We ran r2SCAN on TiRuTe (F4̄3m) and found that its n(Ti 3d) per atom summed over filled states is 2.9, its normalized first moment of the occupied Ti 3d projected density of states about the VBM is -1.53 eV, its n(Ru 4d) per atom summed over filled states is 7.6, its normalized first moment of the occupied Ru 4d projected density of states about the VBM is -2.16 eV, its n(Te 5s) per atom summed over filled states is 1.6 and its normalized first moment of the occupied Te 5s projected density of states about the VBM is -12.57 eV.
When Cu₂GeSe₃ (P31m) is calculated with r2SCAN, the n(Cu 3d) per atom summed over filled states is 9.7, the centroid of the occupied Cu 3d PDOS (EF = 0) is -2.50 eV, the n(Ge 4s) per atom summed over filled states is 1.5, the centroid of the occupied Ge 4s PDOS (EF = 0) is -9.69 eV, the n(Ge 4p) per atom summed over filled states is 2.2 and the n(Se 4p) per atom summed over filled states is 4.6.
When KPtPaTe₃ (Cmcm) is calculated with r2SCAN+rVV10, the n(K 3p) per atom summed over filled states is 6.0, the normalized first moment of the occupied K 3p projected density of states about the VBM is -14.78 eV, the n(Pt 5d) per atom summed over filled states is 9.1, the normalized first moment of the occupied Pt 5d projected density of states about the VBM is -3.06 eV, the n(Pa 6d) per atom summed over filled states is 3.0 and the n(Pa 5f) per atom summed over filled states is 1.7.
We ran r2SCAN on HfCoP (Pnma) and found that its n(Hf 5d) per atom summed over filled states is 3.3, its centroid of the occupied Hf 5d PDOS (EF = 0) is -3.43 eV, its n(Co 3d) per atom summed over filled states is 8.0, its centroid of the occupied Co 3d PDOS (EF = 0) is -2.08 eV, its n(P 3p) per atom summed over filled states is 3.7 and its centroid of the occupied P 3p PDOS (EF = 0) is -5.35 eV.
We ran r2SCAN+rVV10 on Ca3Rh2Bi3 (Cmcm) and found that its n(Rh 4d) per atom summed over filled states is 8.7, its centroid of the occupied Rh 4d PDOS (EF = 0) is -2.08 eV, its n(Bi 6s) per atom summed over filled states is 1.8, its centroid of the occupied Bi 6s PDOS (EF = 0) is -11.27 eV, its n(Bi 6p) per atom summed over filled states is 4.0 and its centroid of the occupied Bi 6p PDOS (EF = 0) is -2.97 eV.
When Li2HgPdBr6 (P1) is calculated with r2SCAN+rVV10, the n(Hg 5d) per atom summed over filled states is 9.9, the normalized first moment of the occupied Hg 5d projected density of states about the VBM is -6.28 eV, the n(Pd 4d) per atom summed over filled states is 8.9, the normalized first moment of the occupied Pd 4d projected density of states about the VBM is -1.68 eV, the n(Br 4p) per atom summed over filled states is 5.5 and the normalized first moment of the occupied Br 4p projected density of states about the VBM is -2.27 eV.
When Ba₂Ag₂Au (Amm2) is calculated with r2SCAN, the n(Ba 5p) per atom summed over filled states is 6.0, the centroid of the occupied Ba 5p PDOS (EF = 0) is -14.27 eV, the n(Ag 4d) per atom summed over filled states is 9.9, the centroid of the occupied Ag 4d PDOS (EF = 0) is -4.83 eV, the n(Au 5d) per atom summed over filled states is 9.8 and the centroid of the occupied Au 5d PDOS (EF = 0) is -4.57 eV.
We ran r2SCAN+rVV10 on C4H8BNaO4 (C2/c) and found that its n(H 1s) per atom summed over filled states is 0.7, its normalized first moment of the occupied H 1s projected density of states about the VBM is -5.14 eV, its n(B 2p) per atom summed over filled states is 1.1, its normalized first moment of the occupied B 2p projected density of states about the VBM is -5.94 eV, its n(C 2p) per atom summed over filled states is 2.7 and its normalized first moment of the occupied C 2p projected density of states about the VBM is -5.33 eV.
We ran r2SCAN+rVV10 on PdTeSe₃ (P1̄) and found that its n(Se 4p) per atom summed over filled states is 4.2 and its normalized first moment of the occupied Se 4p projected density of states about the VBM is -3.37 eV.
We ran r2SCAN on K₂CmF₆ (Immm) and found that its n(K 3p) per atom summed over filled states is 6.0, its normalized first moment of the occupied K 3p projected density of states about the VBM is -9.85 eV, its occupation number n_6d per Cm atom is 1.1, its occupied Cm 6d band center relative to the VBM is -3.09 eV, its occupation number n_5f per Cm atom is 6.7 and its occupied Cm 5f band center relative to the VBM is -1.51 eV.
We ran r2SCAN on AlSiAs3 (Pnma) and found that its n(Al 3p) per atom summed over filled states is 1.9, its n(Si 3p) per atom summed over filled states is 2.5, its n(As 4s) per atom summed over filled states is 1.6, its normalized first moment of the occupied As 4s projected density of states about the VBM is -11.20 eV, its n(As 4p) per atom summed over filled states is 3.6 and its normalized first moment of the occupied As 4p projected density of states about the VBM is -3.63 eV.
When LaSc₂Ag₂ (P4/mbm) is calculated with r2SCAN, the n(Ag 4d) per atom summed over filled states is 9.7 and the centroid of the occupied Ag 4d PDOS (EF = 0) is -5.13 eV.
When La2Ni3In5 (Cmc21) is calculated with r2SCAN, the n(In 5s) per atom summed over filled states is 1.1, the centroid of the occupied In 5s PDOS (EF = 0) is -5.56 eV, the n(In 5p) per atom summed over filled states is 2.1 and the centroid of the occupied In 5p PDOS (EF = 0) is -2.67 eV.
When CoSCl (C2/m) is calculated with r2SCAN+rVV10, the n(Co 3d) per atom summed over filled states is 7.6, the normalized first moment of the occupied Co 3d projected density of states about the VBM is -1.53 eV, the n(S 3p) per atom summed over filled states is 4.3, the normalized first moment of the occupied S 3p projected density of states about the VBM is -3.38 eV, the n(Cl 3p) per atom summed over filled states is 5.4 and the normalized first moment of the occupied Cl 3p projected density of states about the VBM is -4.21 eV.
We ran r2SCAN on ScPaS₃ (Cmcm) and found that its n(Sc 3d) per atom summed over filled states is 1.7, its n(Pa 6d) per atom summed over filled states is 2.3, its n(Pa 5f) per atom summed over filled states is 1.9, its normalized first moment of the occupied Pa 5f projected density of states about the VBM is -1.08 eV, its n(S 3p) per atom summed over filled states is 4.6 and its normalized first moment of the occupied S 3p projected density of states about the VBM is -4.40 eV.
We ran r2SCAN+U on LiSrLa7Co2O16 (P1) and found that its n(La 5d) per atom summed over filled states is 1.2, its normalized first moment of the occupied La 5d projected density of states about the VBM is -2.36 eV, its n(La 4f) per atom summed over filled states is 0.2, its normalized first moment of the occupied La 4f projected density of states about the VBM is -1.53 eV, its n(Co 3d) per atom summed over filled states is 6.9 and its normalized first moment of the occupied Co 3d projected density of states about the VBM is -3.52 eV.
When C₈H₁₂FeK₂N₁₂ (R3̄) is calculated with r2SCAN+rVV10, the n(K 3p) per atom summed over filled states is 6.0, the normalized first moment of the occupied K 3p projected density of states about the VBM is -12.35 eV, the n(Fe 3d) per atom summed over filled states is 6.8, the normalized first moment of the occupied Fe 3d projected density of states about the VBM is -1.31 eV, the n(C 2p) per atom summed over filled states is 2.3 and the normalized first moment of the occupied C 2p projected density of states about the VBM is -4.34 eV.
When Zr₄Nb₂C₃S₃ (C2/c) is calculated with r2SCAN, the n(S 3p) per atom summed over filled states is 4.6 and the centroid of the occupied S 3p PDOS (EF = 0) is -5.34 eV.
We ran r2SCAN on EuPd₂(SO₄)₄ (C2/m) and found that its n(Eu 5d) per atom summed over filled states is 1.0, its centroid of the occupied Eu 5d PDOS (EF = 0) is -5.41 eV, its n(Eu 4f) per atom summed over filled states is 6.2, its centroid of the occupied Eu 4f PDOS (EF = 0) is -1.23 eV, its n(Pd 4d) per atom summed over filled states is 8.4 and its centroid of the occupied Pd 4d PDOS (EF = 0) is -1.82 eV.
When HfMnAu₄ (C2/m) is calculated with r2SCAN, the n(Hf 5d) per atom summed over filled states is 3.2, the centroid of the occupied Hf 5d PDOS (EF = 0) is -3.28 eV, the n(Mn 3d) per atom summed over filled states is 5.5, the centroid of the occupied Mn 3d PDOS (EF = 0) is -3.37 eV, the n(Au 5d) per atom summed over filled states is 9.6 and the centroid of the occupied Au 5d PDOS (EF = 0) is -5.07 eV.
When Mg₂MoRh₃ (P4/mmm) is calculated with r2SCAN, the n(Mo 4d) per atom summed over filled states is 5.1, the centroid of the occupied Mo 4d PDOS (EF = 0) is -2.82 eV, the n(Rh 4d) per atom summed over filled states is 8.6 and the centroid of the occupied Rh 4d PDOS (EF = 0) is -2.49 eV.
We ran r2SCAN on ScMgAg₂ (P4/mmm) and found that its n(Sc 3d) per atom summed over filled states is 1.9, its centroid of the occupied Sc 3d PDOS (EF = 0) is -1.81 eV, its n(Ag 4d) per atom summed over filled states is 9.8 and its centroid of the occupied Ag 4d PDOS (EF = 0) is -5.35 eV.
We ran r2SCAN on BaMg₃Cu (Pm3̄m) and found that its n(Ba 5p) per atom summed over filled states is 6.0, its centroid of the occupied Ba 5p PDOS (EF = 0) is -14.08 eV, its n(Cu 3d) per atom summed over filled states is 9.9 and its centroid of the occupied Cu 3d PDOS (EF = 0) is -3.29 eV.
When CoNi2Rh (I4/mmm) is calculated with r2SCAN, the n(Co 3d) per atom summed over filled states is 7.6, the centroid of the occupied Co 3d PDOS (EF = 0) is -2.98 eV, the n(Ni 3d) per atom summed over filled states is 8.8, the centroid of the occupied Ni 3d PDOS (EF = 0) is -2.35 eV, the n(Rh 4d) per atom summed over filled states is 8.4 and the centroid of the occupied Rh 4d PDOS (EF = 0) is -3.30 eV.